{"formula": "dehydrated a-SiO2 (strained, exposed Si sites, 1.4 free OH nm⁻²)", "case": "C atom (in C6H18MoN3; bonded to 3 H and N; one of 6 alike) of reacted Mo(NMe2)4 (split into C6H18MoN3 (on O) and C2H6N (on Si)), at a coverage of 0.69/nm²", "xc": "PBEsol ΔSCF on r2SCAN+rVV10 geometries", "remark": "its lab check passed, but had no case like this; one small patch, and a learned potential made the glass; the surface is metastable, as it has a lower form; other products may be lower", "C 1s core-electron binding energy (CEBE) from the adsorbate-free substrate's vacuum level on a scale anchored to one measured line [eV]": 290.52}
{"formula": "bare (111)-oriented iridium surface", "case": "C atom (bonded to H, 2 C and Ru; one of 6 alike) of intact adsorbed RuCp2, at a coverage of 0.98/nm²", "xc": "PBEsol ΔSCF on r2SCAN+rVV10 geometries", "remark": "its lab check passed, but had no case like this; partly dissociated, with a bond stretched by over 18%; at best metastable, as a reacted form is lower", "C 1s core-level binding energy (CLBE, Fermi-level reference, aligned to one measured peak) [eV]": 284.42}
{"formula": "bare (0001)-oriented ruthenium surface", "case": "C atom (in C10H9Ru; bonded to H, 2 C and Ru; one of 7 alike) of reacted RuCp2 (split into C10H9Ru (on Ru) and H (on Ru)), at a coverage of 0.99/nm²", "xc": "RPBE ΔSCF on r2SCAN+rVV10 geometries", "remark": "its lab check passed, but had no case like this; other products may be lower", "C 1s core-level binding energy (CLBE, Fermi-level reference, aligned to one measured peak) [eV]": 284.31}
{"formula": "bare (0001)-oriented cobalt surface", "case": "C atom (in C8H10O2Ru; bonded to 2 H, C and Ru; one of 2 alike) of the adsorbed product of the step Ru(dmbd)(CO)3 → Ru(dmbd)(CO)2* + CO* (dmbd = 2,3-dimethylbutadiene), at a coverage of 1.19/nm²", "xc": "RPBE ΔSCF on r2SCAN+rVV10 geometries", "remark": "its lab check passed, but had no case like this; the product may have lower forms", "C 1s core-level binding energy (CLBE, Fermi-level reference, aligned to one measured peak) [eV]": 283.48}
{"formula": "hydroxylated m-HfO2(-111) with terminal and bridging OH coverages of 2.3 and 2.3 nm⁻²", "case": "C atom (bonded to 2 H and 2 C; C-C 1.52 to 1.53 Å) of intact adsorbed BuPO3H2, at a coverage of 0.76/nm²", "xc": "HSE06 ΔSCF on r2SCAN+rVV10 geometries", "remark": "its lab check passed, but had no case like this; at best metastable, as a reacted form is lower", "C 1s core-electron binding energy (CEBE) from the adsorbate-free substrate's vacuum level on a scale anchored to one measured line [eV]": 289.66}
{"formula": "bare, unpassivated NiSi(010) (space group No. 62, Pnma setting, b shortest)", "case": "C atom (bonded to 2 C and O, and to Ni of the surface) of intact adsorbed hexafluoroacetylacetone (enol), at a coverage of 0.89/nm²", "xc": "r2SCAN ΔSCF on r2SCAN+rVV10 geometries", "remark": "its lab check passed, but had no case like this; the thin slab distorts; the surface is metastable, as it has a lower form", "C 1s core-level binding energy (CLBE, Fermi-level reference, aligned to one measured peak) [eV]": 286.20}
{"formula": "bare (111)-oriented rhodium surface", "case": "C atom (in C2H5Zn; bonded to 2 H, C and Zn) of the adsorbed product of the step ZnEt2 → ZnEt* + Et*, at a coverage of 1.01/nm²", "xc": "PBEsol ΔSCF on r2SCAN+rVV10 geometries", "remark": "its lab check passed, but had no case like this; the product may have lower forms", "C 1s core-level binding energy (CLBE, Fermi-level reference, aligned to one measured peak) [eV]": 283.01}
{"formula": "β-Si3N4 (0001) with surface densities of 6.0 nm⁻² for NH2 and 6.0 nm⁻² for NH", "case": "C atom (in C4H12NSi; bonded to 3 H and N; one of 2 alike) of the adsorbed product of the step N-H* + SiMe2(NMe2)2 → N-SiMe2(NMe2)* + HNMe2, at a coverage of 0.67/nm²", "xc": "PBEsol ΔSCF on r2SCAN+rVV10 geometries", "remark": "its lab check passed, but had no case like this; the product may have lower forms", "C 1s core-electron binding energy (CEBE) from the adsorbate-free substrate's vacuum level on a scale anchored to one measured line [eV]": 289.94}
{"formula": "(NH2 + H)/Si(100)-(2×1) (one pair per dimer, all NH2 on one side of the row)", "case": "C atom (in C2H4O2; bonded to 2 O and C, and to Si of the surface) of reacted acetic acid (inserted into a surface Si-Si bond), at a coverage of 0.85/nm²", "xc": "PBEsol ΔSCF on r2SCAN+rVV10 geometries", "remark": "other products may be lower", "C 1s core-electron binding energy (CEBE) from the adsorbate-free substrate's vacuum level on a scale anchored to one measured line [eV]": 291.37}
{"formula": "bare (0001) surface of α-Al2O3", "case": "C atom (bonded to 3 H and Si; C-Si 1.85 Å) of intact adsorbed SiMe2(NMe2)2, at a coverage of 0.73/nm²", "xc": "HSE06 ΔSCF on r2SCAN+rVV10 geometries", "remark": "its lab check passed, but had no case like this; at best metastable, as a reacted form is lower", "C 1s core-electron binding energy (CEBE) from the adsorbate-free substrate's vacuum level on a scale anchored to one measured line [eV]": 289.63}
{"formula": "bare monoclinic ZrO2(-111)", "case": "C atom (bonded to H and 2 C) of intact adsorbed acetylacetone (enol), coverage 0.75 per nm²", "xc": "PBEsol ΔSCF on r2SCAN+rVV10 geometries", "remark": "its lab check passed, but had no case like this; at best metastable, as a reacted form is lower", "C 1s core-electron binding energy (CEBE) from the adsorbate-free substrate's vacuum level on a scale anchored to one measured line [eV]": 288.79}
{"formula": "RuAl(110) (clean surface)", "case": "C atom (bonded to 3 H, and to Al and 2 Ru of the surface) of intact adsorbed CH3, at a coverage of 1.00/nm²", "xc": "r2SCAN ΔSCF on r2SCAN+rVV10 geometries", "remark": "its lab check passed, but had no case like this", "C 1s core-level binding energy (CLBE, Fermi-level reference, aligned to one measured peak) [eV]": 284.09}
{"formula": "bare (110)-oriented tungsten surface", "case": "C atom (in C8H10O2Ru; bonded to O and Ru, and to 3 W of the surface) of the adsorbed product of the step Ru(dmbd)(CO)3 → Ru(dmbd)(CO)2* + CO* (dmbd = 2,3-dimethylbutadiene), at a coverage of 0.88/nm²", "xc": "r2SCAN ΔSCF on r2SCAN+rVV10 geometries", "remark": "its lab check passed, but had no case like this; the product may have lower forms", "C 1s core-level binding energy (CLBE, Fermi-level reference, aligned to one measured peak) [eV]": 284.52}
{"formula": "bare NiAl(110)", "case": "C atom (bonded to 3 H and O; one of 4 alike) of intact adsorbed Ti(OMe)4, coverage 1.08 per nm²", "xc": "PBEsol ΔSCF on r2SCAN+rVV10 geometries", "remark": "its lab check passed, but had no case like this", "C 1s core-level binding energy (CLBE, Fermi-level reference, aligned to one measured peak) [eV]": 286.28}
{"formula": "bare (110)-oriented molybdenum surface", "case": "C atom (bonded to 3 H and C; C-C 1.51 Å) of intact adsorbed acetone, at a coverage of 0.89/nm²", "xc": "PBEsol ΔSCF on r2SCAN+rVV10 geometries", "C 1s core-level binding energy (CLBE, Fermi-level reference, aligned to one measured peak) [eV]": 284.54}
{"formula": "bare TiN(100)", "case": "C atom (bonded to 3 H and C; one of 2 alike) of intact adsorbed acetone, coverage 0.86 per nm²", "xc": "PBEsol ΔSCF on r2SCAN+rVV10 geometries", "remark": "its lab check passed, but had no case like this; the hole is probably overscreened in this small cell", "C 1s core-level binding energy (CLBE, Fermi-level reference, aligned to one measured peak) [eV]": 284.82}
{"formula": "gaseous octamethylcyclotetrasiloxane (OMCTS)", "case": "C atom (bonded to 3 H and Si; one of 8 alike), isolated molecule", "xc": "RPBE ΔSCF on r2SCAN+rVV10 geometries", "vacuum-referenced C 1s core-level binding energy calibrated against one experimental peak [eV]": 289.73, "C 1s BE shift from C with 4 bonded H neighbors in CH4 vapor [eV]": -1.11}
{"formula": "bare non-crystalline InGaZnO4", "case": "C atom (in C6H15O3Si; bonded to 3 H and C; one of 3 alike) of reacted Si(OEt)4 (split into C6H15O3Si (on O and Zn) and C2H5O (on Zn)), at a coverage of 0.86/nm²", "xc": "HSE06 ΔSCF on r2SCAN+rVV10 geometries", "remark": "its lab check passed, but had no case like this; one small patch, and a learned potential made the glass; other products may be lower", "C 1s core-electron binding energy (CEBE) from the adsorbate-free substrate's vacuum level on a scale anchored to one measured line [eV]": 290.53}
{"formula": "gaseous (1,5-cyclooctadiene)(ethylcyclopentadienyl)iridium (Ir(EtCp)(cod))", "case": "C atom (bonded to 3 H and C), isolated, in vacuum", "xc": "PBEsol ΔSCF on r2SCAN+rVV10 geometries", "remark": "its lab check passed, but lacked some of these elements", "vacuum-referenced C 1s core-level binding energy calibrated against one experimental peak [eV]": 290.37, "C 1s BE shift from C with 4 bonded H neighbors in CH4 vapor [eV]": -0.47}
{"formula": "clean Si-Co-Si trilayer-terminated CoSi2(111)", "case": "C atom (bonded to 3 H and C; one of 2 alike) of intact adsorbed iPrOH, at a coverage of 0.91/nm²", "xc": "RPBE ΔSCF on r2SCAN+rVV10 geometries", "remark": "its lab check passed, but had no case like this; the hole is probably overscreened in this small cell", "C 1s core-level binding energy (CLBE, Fermi-level reference, aligned to one measured peak) [eV]": 285.58}
{"formula": "gaseous butylphosphonic acid (BuPO3H2)", "case": "C atom (bonded to 2 H, C and P), isolated, in vacuum", "xc": "PBEsol ΔSCF on r2SCAN+rVV10 geometries", "vacuum-referenced C 1s core-level binding energy calibrated against one experimental peak [eV]": 290.91, "C 1s BE shift from C with 4 bonded H neighbors in CH4 vapor [eV]": 0.07}